We ran BLYP on Ta2NbW2Mo in I4mm, tetragonal (remark: doubtful: it includes the strain energy of another functional's geometry) and found that its formation energy is -0.08 eV per atom. When BaTeSe2 in P4mm, tetragonal is calculated with HSE06, the formation energy is -1.15 eV per atom. When Hf2TiIrO8 in Cmm2, orthorhombic is calculated with SevenNet-0 (machine-learned potential), the formation energy is -2.68 eV per atom. We ran MS-B86bl on K2ThAu2Te4 in C2/m, monoclinic (remark: doubtful: it includes the strain energy of another functional's geometry) and found that its formation energy is -0.91 eV per atom. We ran HSE06 on Rb4OBr2 in I4/mmm, tetragonal and found that its formation energy is -1.50 eV per atom. When Zr4Rh4Sb3As in P-43m is calculated with GAM, the formation energy is -0.59 eV per atom. When Zr6AlAs2 in P-62m, hexagonal is calculated with PBEsol, the formation energy is -0.77 eV per atom. When Mo6Cr7 in R-3m, rhombohedral is calculated with SevenNet-0 (machine-learned potential), the formation energy is -0.04 eV per atom. We ran LDA on YNi2Al2 in I4/mmm (remark: doubtful: it includes the strain energy of another functional's geometry) and found that its formation energy is -0.59 eV per atom. We ran r2SCAN+D3(BJ) on ZrTi2Se6 in C2/m, monoclinic and found that its formation energy is -1.37 eV per atom. When Mo3Ti2S5Se5 in Cm, monoclinic is calculated with r2SCAN+rVV10, the formation energy is -0.98 eV per atom. When HfSn4SSe9 in Cm, monoclinic is calculated with rVV10, the formation energy is -0.49 eV per atom. When BaSrCo3O5 in Imm2, orthorhombic is calculated with PBEsol, the formation energy is -1.56 eV per atom. We ran PBEsol on La3Ag2Al7 in R-3m, rhombohedral and found that its formation energy is -0.48 eV per atom. When Ag2FeSnSe2S2 in Pc, monoclinic is calculated with PBEsol (remark: not the ground state), the formation energy is -0.20 eV per atom. We ran LDA on ordered Mg0.8Zn0.2S0.2Te0.8 in P1, triclinic (remark: doubtful: it includes the strain energy of another functional's geometry) and found that its formation energy is -0.83 eV per atom.